{"formula": "melt-quenched amorphous Sb0.58Se0.42", "xc": "r2SCAN with HSE06's shift", "remark": "a learned potential made the glass; this method failed a lab check: Tauc gap, between like materials", "computed Tauc gap [eV]": 0.591}
{"formula": "amorphous Ge38Sb22Te40", "xc": "r2SCAN with HSE06's shift", "remark": "a learned potential made the glass; this method failed a lab check: Tauc gap, between like materials", "computed Tauc gap [eV]": 0.383}
{"formula": "melt-quenched amorphous Se0.54S0.31Sb0.15", "xc": "r2SCAN with HSE06's shift", "computed Tauc gap [eV]": 1.626, "refractive index at 1550 nm": 2.616}
{"formula": "melt-quenched amorphous Te0.82Se0.1Sb0.08", "xc": "r2SCAN with HSE06's shift", "computed Tauc gap [eV]": 0.636}
{"formula": "melt-quenched amorphous Se-Sb (10 at.% Sb, balance Se)", "xc": "r2SCAN with HSE06's shift", "computed Tauc gap [eV]": 1.482, "refractive index at 1550 nm": 2.724}
{"formula": "melt-quenched amorphous Se0.37Sb0.34S0.29", "xc": "r2SCAN with HSE06's shift", "computed Tauc gap [eV]": 1.629, "refractive index at 1550 nm": 2.871}
{"formula": "amorphous Sb29Ge22Te49", "xc": "r2SCAN with HSE06's shift", "remark": "a learned potential made the glass; this method failed a lab check: Tauc gap, between like materials", "computed Tauc gap [eV]": 0.473}
{"formula": "amorphous As15Te85", "xc": "r2SCAN with HSE06's shift", "computed Tauc gap [eV]": 0.757, "refractive index at 1550 nm": 4.317}
{"formula": "melt-quenched amorphous Te0.52Ge0.17In0.17Ga0.14", "xc": "r2SCAN with HSE06's shift", "remark": "a learned potential made the glass; this method failed a lab check: Tauc gap, between like materials", "computed Tauc gap [eV]": 0.540}
{"formula": "melt-quenched amorphous Al0.59Si0.22La0.19O1.61", "xc": "r2SCAN+U with HSE06's shift", "remark": "a learned potential made the glass", "computed Tauc gap [eV]": 6.198, "refractive index at 633 nm": 1.710}